Calculated properties

hydroxylated wurtzite ZnO(0001), with 5.6 bridging OH per nm², surface O atom (bonded to H and 2 Zn; 0.2 Å above the adsorbate-free surface's top heavy atom; one of 2 alike) beside intact adsorbed pyridine, coverage 0.92 per nm²; HSE06 ΔSCF on r²SCAN+rVV10 geometries (remark: the slab has an unscreened polarization field; the slab's own field lowers the top's lines by roughly 0.2 eV against the substrate's; a bond of the surface opens); core-level O 1s binding energy (from the vacuum level of the adsorbate-free surface, calibrated to one measured line): 534.16 eV; core-level O 1s binding-energy shift (relative to the substrate's own line): 1.04 eV
monoclinic HfO2, Al(Hf)-Al(Hf), net spin 1 μB at charge -1 and 0 μB at charge -2, in a metastable form at charge -1; DFT (r2SCAN) (remark: one charge is never the lowest (negative U); this method missed its lab check); transition level above valence band (-1/-2): 0.52 eV; transition level below conduction band (-1/-2): 4.07 eV
single Cu adatom at a square-microfacet (A-type) step on the Ag(111) surface; transition-state theory on PBEsol with r²SCAN+rVV10's prefactor (remark: the same calculation in r2SCAN+rVV10 missed its lab check on barriers; only a scale, as the barrier is under 3 kT); rate per path of hopping on the terrace (100 °C): 1.2e+11 s⁻¹; rate per path of hopping on the terrace (250 °C): 2.7e+11 s⁻¹; rate per path of hopping on the terrace (400 °C): 4.3e+11 s⁻¹
free-standing Hf0.5Zr0.5O2 slab (parent phase: monoclinic P21/c, orientation: (001), cation layers: 6), Hf and Zr in alternate planes, 2×1 cell, bare, doped with 2 Dy for Hf and 1 O vacancy per 53 Å² cell, dopants in the outermost cation layer at the face with the lower vacuum level before doping; one-shot HSE06 on r²SCAN+rVV10 orbitals and geometries (remark: not checked against measurements); solution energy (taking up bixbyite Dy2O3 and giving off monoclinic HfO2): -0.104 eV per Dy
monoclinic Ga2O3, Sn(Ga)-C(O), in its lowest form at each charge; DFT (r2SCAN) (remark: not checked against measurements); relaxation volume (charge +1, Fermi level at the valence band top): 11.3 Å³; relaxation volume (charge +1, Fermi level at the conduction band bottom): 18.5 Å³; slope of the formation energy with tensile biaxial strain in the (001) plane (charge +1, Fermi level at the valence band top): -344 meV/%; slope of the formation energy with tensile strain under uniaxial stress along [100] (charge +1, Fermi level at the valence band top): -128 meV/%
baddeleyite (ZrO2), Si(Zr)-Ge(Zr), charge -1, spin 1/2, about C1 symmetry, nucleus: O with 3 Zr at 2.15 to 2.29 Å and 1 Ge at 2.36 Å, 2.36 Å from the atom with the most spin; hybrid DFT (HSE06) (remark: this charge is never the stable one); net p spin on the atom (in its PAW sphere): 0.071 electrons
zinc-blende ZnS(110), with one H2S for each top Zn, a third of them split into SH and H, reaction S-H* + TiCl4 → S-TiCl3* + HCl (first ligand exchange), 1.22 nm² cell; HSE06-D3(BJ)//r²SCAN+rVV10 (remark: not checked against measurements; the reference surface relaxed to a lower form); adsorption energy before reaction (negative if bound): -0.82 eV; reaction energy (from the separated reactants to the separated products): -0.10 eV; reaction energy (from the separated reactants to the separated products, at the best site found): -0.31 eV; reaction energy (from the separated reactants to the adsorbed products, before desorption): -0.49 eV; desorption energy of the gaseous product: 0.39 eV
a 2-atom In cluster on bare WC(0001), ending in W, unreacted with the surface; RPBE (remark: the same calculation in r2SCAN+rVV10 missed its lab check); energy of the heaped or upright form less the flat-lying form: 1.18 eV
alpha-GaN, F(i)-Li(Ga), charge -1, atom: F with 1 N at 1.49 Å and 1 Li at 1.75 Å, part of the defect; HSE06 ΔSCF on r²SCAN geometries (remark: such values missed their lab check, which had only other elements); core-level F 1s binding-energy shift (relative to F on N's site at charge +2): -1.54 eV
amorphous multicomponent oxide with In, Ga and Zn cations in a mole ratio of 4:1:1, O atom (of a hydroxyl; neighbours Ga at 1.92 Å (which has 5 O), In at 2.08 Å (5 O); H at 0.980 Å; 0.98 Å from the defect) at interstitial H (charge +1; as a hydroxyl; nearest metals Zn at 2.3 Å, Ga at 2.5 Å, In at 2.6 Å, In at 3.4 Å and In at 3.4 Å); DFT (r2SCAN) (remark: such values missed their lab check; a learned potential made the glass; includes a lasting rearrangement of the glass; the sign means little, as η is near 1); quadrupole coupling C_Q of ¹⁷O: -5.98 MHz; field-gradient asymmetry η: 0.85
subsurface F interstitial in Ru(10-10), 1.4 F atoms/nm², most stable site 2.15 to 4.3 Å deep; rev-vdW-DF2 (remark: this method missed its lab check on pure metals); absorption energy (F taken from gaseous HF minus ½ H2, negative if exothermic): 5.86 eV; energy relative to F on the surface: 6.55 eV
Al–N(CH3)2 bond scission in Al(N(CH3)2)3* giving Al(N(CH3)2)2* + N(CH3)2* on Al-terminated NiAl(100); RPBE//rev-vdW-DF2; activation barrier from the adsorbed reactant: 0.54 eV; energy of the transition state relative to the gas-phase reactant: -1.18 eV
zinc-blende InP (F-43m), P on In's site next to P on In's site, charge 0, C1 symmetry, local vibrational mode: the 2nd highest of 15 found about its light atoms; DFT (r2SCAN) (remark: further local modes may be missing); share of the mode's kinetic energy (on the defect's P with the shorter distance to its nearest P): 0.43; share of the mode's kinetic energy (on a P 2.19 Å from the defect's P): 0.32; share of the mode's kinetic energy (on a P 2.22 Å from the defect's P): 0.15; share of the mode's kinetic energy (on a P 2.29 Å from the defect's P): 0.06; angle of the motion from a ⟨111⟩ direction (for the defect's P with the shorter distance to its nearest P): 9 degrees
a-InGaZnO4 (cooling rate 270 K/ps), Ga atom (bonded to 5 O; 3.75 Å from the defect) at an O vacancy with one H 2.3 Å away (charge -1; as H on metal; the missing O was bonded to 2 In and 2 Zn; the metals nearest to the vacant site are Zn at 1.6 Å, In at 1.8 Å, Zn at 1.9 Å, In at 2.3 Å and Ga at 3.4 Å); HSE06 on r²SCAN geometries (remark: such values missed their lab check; a learned potential made the glass; it may ionize in a larger cell; metals trap two of the electrons, and in HSE06 such forms are almost never as stable as charge +1); quadrupole coupling C_Q of ⁷¹Ga: -15.7 MHz
NbN (P-6m2), Sb on Nb's site, rich limits set by the pure elements or spontaneous vacancies, ignoring other compounds; DFT (r2SCAN) (remark: not checked against measurements); solution energy (Nb-rich, Sb from bulk Sb): 5.79 eV; solution energy (N-rich, Sb from bulk Sb): 3.13 eV
amorphous multicomponent oxide with In, Ga and Zn cations in a mole ratio of 1:3:2, O atom (bonded to 2 Ga and 1 Zn; 2.94 Å from the defect) at an O vacancy with one H 3.9 Å away (charge -1; as H on metal; the missing O was bonded to 2 Ga and 1 Zn; the metals nearest to the vacant site are Zn at 1.2 Å, Ga at 1.8 Å, Ga at 2.2 Å, Zn at 3.1 Å and Zn at 3.6 Å); DFT (r2SCAN) (remark: not checked against measurements; a learned potential made the glass; metals trap two of the electrons, and in HSE06 such forms are almost never as stable as charge +1; includes a lasting rearrangement of the glass; without the cell's charged background, about 0.2 eV higher per unit of positive charge; with the core hole its sign may differ); initial-state O 1s binding-energy shift (relative to its element's mean in the defect-free film): -0.37 eV; initial-state O 1s binding-energy shift (relative to the same atom without the defect): -0.23 eV
diamond cubic Si, S(Si)-Au(Si), in its lowest form at each charge; hybrid DFT (HSE06); relaxation volume (charge 0): 2.7 Å³; slope of the formation energy with tensile biaxial strain in the (001) plane (charge 0, minimum over orientations): -67 meV/%; slope of the formation energy with tensile biaxial strain in the (001) plane (charge 0, maximum over orientations): 3 meV/%; slope of the formation energy with tensile strain under uniaxial stress along [110] (charge 0, minimum over orientations): -50 meV/%; slope of the formation energy with tensile strain under uniaxial stress along [110] (charge 0, maximum over orientations): 31 meV/%
low quartz (SiO2), Li(i)-Sn(Si), charge 0, spin 1/2, about C1 symmetry, nucleus: Si with 4 O at 1.59 to 1.62 Å, 3.22 Å from the atom with the most spin; hybrid DFT (HSE06); net spin on the atom (in its Voronoi cell): 0.004 electrons; net s spin on the atom (in its PAW sphere): 0.001 electrons; net p spin on the atom (in its PAW sphere): 0.001 electrons; net d spin on the atom (in its PAW sphere): 0.002 electrons
amorphous In-Zn oxide (In:Zn = 1:5), Zn atom (bonded to 5 O; 2.77 Å from the defect) at interstitial H (charge +1; as a hydroxyl; nearest metals In at 2.5 Å, Zn at 2.5 Å, Zn at 2.6 Å, Zn at 2.8 Å and Zn at 2.8 Å); HSE06 on r²SCAN geometries (remark: such values missed their lab check; a learned potential made the glass; includes a lasting rearrangement of the glass); quadrupole coupling C_Q of ⁶⁷Zn: 8.3 MHz
polar o-Hf0.5Zr0.5O2 co-doped on the cation sublattice with Y (6.25%) and Ta (6.25%), (001) film at 0% biaxial strain, one quasi-random Hf14Zr14Y2Ta2O64 cell, uniform polarization reversal through the tetragonal structure; r²SCAN+rVV10; mean travel of the anions relative to the cations: 0.566 Å; effective charge of an anion over its travel: -1.96 e
aqueous-phase reaction SiH3-SiH3 + OH⁻ (Si–Si cleavage, Si cluster model), 4 further explicit waters, etchant at 1 mol/L, associative path; LC-ωPBE-D3(BJ)/SMD//B3LYP-D4 (remark: this method missed its lab check; the change with temperature is unreliable); log10 of the Eyring rate per bond in s⁻¹ (80 °C, 1 mol/L of etchant): 2.6
zinc-blende GaP (F-43m), Ge on P's site, charge 0, spin 1/2, about C1 symmetry, nucleus: Ga with 3 P at 2.36 to 2.37 Å and 1 Ge at 2.38 Å, 2.38 Å from the atom with the most spin; r²SCAN on HSE06 geometries (remark: sensitive to the k-mesh; the isotropic part lacks core polarization; in a test radical the isotropic part was over 25% off the all-electron value); isotropic ⁶⁹Ga hyperfine coupling a: -33.7 MHz; axial ⁶⁹Ga hyperfine coupling b (A∥ = a + 2b): -0.92 MHz
zb-ZnO:Sn with Sn on 2.08% of cation sites and compensating cation vacancies on 2.08%, stress-free, one quasi-random Zn46SnO48 cell; r²SCAN+rVV10 (remark: not checked against measurements); energy relative to the wurtzite phase: 27.1 meV per formula unit
4H-SiC (P6_3mc, no. 186), H(i)-O(C), on the hexagonal site of C, net spin 0 μB at charge +3 and 1 μB at charge +2; DFT (r2SCAN) (remark: one charge is never the lowest (negative U); the pair isn't bound at some charges; this method missed its lab check); transition level above valence band (+3/+2): 0.99 eV; transition level below conduction band (+3/+2): 1.62 eV